[r2SCAN] rhombohedral Ga4Co2Mn in R-3m, No. 166: mass density = 8.05 g cm⁻³, energy relative to competing phases = -5 meV per atom, energy of cohesion = 3.65 eV per atom, density of states at the Fermi energy = 0.35 per eV per atom
[r2SCAN] rhombohedral ScBi3O6 in R-3, No. 148: mass density = 7.95 g cm⁻³, energy relative to competing phases = 59 meV per atom, energy of cohesion = 4.66 eV per atom
[r2SCAN] WNiP2 in P63/mmc: shear modulus G = 122 GPa, Young's modulus = 306 GPa
[HSEsol] tetragonal Zn7SrTl24Cl40 in I-4m2, No. 119: volume per atom = 27.8 Å³ per atom